Simulation summary

r2SCAN+D3(BJ)-ATM run on LaY2InO in P4/mmm, No. 123, neutral O vacancy (VO), supercell size: 30 atoms, reference: pure elements finished: defect formation enthalpy ΔHf = 6.85 eV
r²SCAN run on MgSc6HfO12 in C2, No. 5, neutral Hf antisite on the Sc site (HfSc) (site 2 of 4), supercell size: 40 atoms, reference: pure elements (remark: doubtful: two programs disagree under PBEsol) finished: defect formation enthalpy ΔHf = 1.52 eV
SOGGA run on Ta2NbW5 in Pmm2, No. 25, neutral W vacancy (VW) (site 2 of 3), supercell size: 32 atoms, reference: pure elements (remark: doubtful: it includes the strain energy of another functional's geometry) finished: defect formation enthalpy ΔHf = 4.30 eV
rev-vdW-DF2 run on Sr2PtNi3Ge4 in P-4m2, neutral Sr interstitial, 30-atom cell, from the pure elements (remark: doubtful: it includes the strain energy of another functional's geometry) finished: defect formation enthalpy ΔHf = 4.20 eV
HSE06+D3(BJ) run on Pt5Se7Te3 in P3m1, neutral Pt vacancy (site 1 of 5), 45-atom cell, from the pure elements (remark: doubtful: it includes the strain energy of another functional's geometry) finished: defect formation enthalpy ΔHf = 2.93 eV
PET-OMat-S (machine-learned potential) run on Pb2SnSeTe2 in P3m1, neutral Se-on-Te antisite (next to 3 Pb and 3 Sn), 24-atom cell, from the pure elements finished: defect formation enthalpy ΔHf = -0.25 eV
HSE06 run on TaNb5As2P4 in Cm, neutral Nb vacancy (site 3 of 5), 36-atom cell, from the pure elements (remark: doubtful: it includes the strain energy of another functional's geometry) finished: defect formation enthalpy ΔHf = 5.36 eV
PET-OMat-S (machine-learned potential) run on willemite-II Si3N4 in I-43d, neutral Si vacancy, 28-atom cell, N-rich finished: defect formation enthalpy ΔHf = 7.61 eV
LDA run on AgCd2GaS2Se2 in Pm, No. 6, neutral S vacancy (VS) (next to 2 Cd and 2 Ga), supercell size: 32 atoms, reference: pure elements (remark: doubtful: it includes the strain energy of another functional's geometry) finished: defect formation enthalpy ΔHf = 3.44 eV
HSE06 run on HfAs in R3m, No. 160, neutral As vacancy (VAs) (site 2 of 2), Hf-rich environment, 28 atoms per supercell (remark: doubtful: it includes the strain energy of another functional's geometry) finished: defect formation enthalpy ΔHf = 1.36 eV
SevenNet-0 (machine-learned potential) run on ordered TiCl1.5I1.5 in Amm2, No. 38, neutral interstitial Xe (Xe_i), supercell size: 32 atoms, reference: pure elements (remark: doubtful: it includes the strain energy of another functional's geometry) finished: defect formation enthalpy ΔHf = 1.88 eV
r2SCAN+rVV10 run on MgRuCoGe in F-43m, No. 216, neutral Mg vacancy (VMg), supercell size: 32 atoms, reference: pure elements finished: defect formation enthalpy ΔHf = 1.74 eV
HSE06 run on Cs2GeAs2 in Ibam, neutral Ge vacancy, 30-atom cell, from the pure elements (remark: doubtful: it includes the strain energy of another functional's geometry) finished: defect formation enthalpy ΔHf = 3.87 eV
PET-OMat-S (machine-learned potential) run on TiTaCo4Pt2 in Pmm2, neutral Ti-on-Ta antisite, 32-atom cell, from the pure elements finished: defect formation enthalpy ΔHf = -0.61 eV
AM05 run on Ge2Si3C2 in Cm, No. 8, neutral C vacancy (VC) (site 2 of 4), supercell size: 42 atoms, reference: pure elements (remark: doubtful: it includes the strain energy of another functional's geometry) finished: defect formation enthalpy ΔHf = -0.79 eV
optB88-vdW run on Sn5Ge3Si4 in P1, No. 1, neutral Si vacancy (VSi) (next to 1 Si and 3 Sn), supercell size: 24 atoms, reference: pure elements (remark: doubtful: it includes the strain energy of another functional's geometry) finished: defect formation enthalpy ΔHf = 0.57 eV
HSE06 run on clinopyroxene NaInGe2O6, neutral interstitial F (F_i), supercell size: 40 atoms, reference: pure elements finished: defect formation enthalpy ΔHf = 0.24 eV
mBEEF run on Y4AuAl3 in P4/mmm, No. 123, neutral native Y interstitial (Y_i), supercell size: 32 atoms, reference: pure elements (remark: doubtful: it includes the strain energy of another functional's geometry) finished: defect formation enthalpy ΔHf = 2.47 eV
PET-OMat-S (machine-learned potential) run on BeCd3S2Te2 in R3m, No. 160, neutral Cd antisite on the S site (CdS) (next to 1 Be), supercell size: 32 atoms, reference: pure elements finished: defect formation enthalpy ΔHf = 3.79 eV
HSE06 run on Sr3Zn8Ga3 in C2/m, neutral B interstitial, 28-atom cell, from the pure elements (remark: doubtful: it includes the strain energy of another functional's geometry) finished: defect formation enthalpy ΔHf = 0.94 eV
PBEsol run on MgMn2Te4 in I41/amd, No. 141, neutral Mn antisite on the Mg site (MnMg), supercell size: 28 atoms, reference: pure elements finished: defect formation enthalpy ΔHf = 1.61 eV
PET-OMAD-S (machine-learned potential) run on Mg5ZnO6 in P4/mmm, No. 123, neutral Zn antisite on the Mg site (ZnMg) (site 3 of 3), supercell size: 48 atoms, reference: pure elements finished: defect formation enthalpy ΔHf = 2.85 eV
r2SCAN+D3(BJ)-ATM run on SrAu4Sn in F-43m, No. 216, neutral Au antisite on the Sn site (AuSn), supercell size: 24 atoms, reference: pure elements (remark: doubtful) finished: defect formation enthalpy ΔHf = -0.02 eV
PBEsol run on Mg2PdZn5 in I4/mmm, No. 139, neutral Mg vacancy (VMg), supercell size: 32 atoms, reference: pure elements finished: defect formation enthalpy ΔHf = 1.00 eV
MACE-MPA-0 (machine-learned potential) run on TiTaSn4 in I4/mcm, No. 140, neutral Sn antisite on the Ti site (SnTi), supercell size: 24 atoms, reference: pure elements finished: defect formation enthalpy ΔHf = 1.13 eV
r²SCAN run on CaRhSiN in P4/nmm, No. 129, neutral Si vacancy (VSi), supercell size: 32 atoms, reference: pure elements finished: defect formation enthalpy ΔHf = 5.79 eV
PBEsol run on ordered ScPtGa1.5Al0.5 in Cm, No. 8, neutral Sc antisite on the Pt site (ScPt) (next to 1 Al, 5 Ga and 3 Sc), supercell size: 32 atoms, reference: pure elements finished: defect formation enthalpy ΔHf = 3.42 eV
HSE06 run on RuAgBi2O6 in R3, No. 146, neutral interstitial H (H_i), supercell size: 30 atoms, reference: pure elements (remark: doubtful: it includes the strain energy of another functional's geometry) finished: defect formation enthalpy ΔHf = -0.89 eV
PBEsol run on TaNb14Rh in P4/mmm, No. 123, neutral Rh antisite on the Nb site (RhNb) (site 5 of 5), supercell size: 32 atoms, reference: pure elements finished: defect formation enthalpy ΔHf = -0.80 eV
PET-OMAD-S (machine-learned potential) run on CaCu2Zn2 in I4/mmm, No. 139, neutral Zn vacancy (VZn), supercell size: 25 atoms, reference: pure elements finished: defect formation enthalpy ΔHf = 1.04 eV
optB86b-vdW run on ordered In0.5Ga0.5BN2 in I-42m, No. 121, neutral In vacancy (VIn), supercell size: 32 atoms, reference: pure elements (remark: doubtful: it includes the strain energy of another functional's geometry) finished: defect formation enthalpy ΔHf = 3.10 eV
r²SCAN run on CdZn3S3Te in P3m1, neutral Zn vacancy (site 3 of 6), 48-atom cell, from the pure elements finished: defect formation enthalpy ΔHf = 3.50 eV